DFT results

initially bare amorphous InGaZnO4 surface with O replaced by 2 Br (0.9 per nm²), recoil ejection of ZnBr from the surface, outward-normal kick to the whole ZnBr group incl. shared ligands, 2 Zn-O, 1 Zn-Br and 1 Br-Zn bonds to the surface, Zn 1.53 Å below the highest atom, 1.16 nm² cell, 0 K, one trajectory, 12.58 eV recoil by r2SCAN molecular dynamics (remark: a learned potential made the glass) -> net spin moment inside the atomic spheres of the ZnBr at 106.15 fs 0.00 μ_B, net spin moment inside the atomic spheres of the ZnBr at 130.15 fs 0.00 μ_B, net spin moment inside the atomic spheres of the ZnBr at 157.14 fs 0.23 μ_B, net spin moment inside the atomic spheres of the ZnBr at 187.14 fs 0.36 μ_B